(0001) Au₃Pd₃Mg surface [P6₃/m], d_slab = 9.3 Å / HSE06 (remark: doubtful) / work function Φ 4.88 eV
Zr₅Sb₃Se [P6₃/mcm], S on the Se site, sublattice concentration 1/4 / SOGGA / substitutional energy -1.05 eV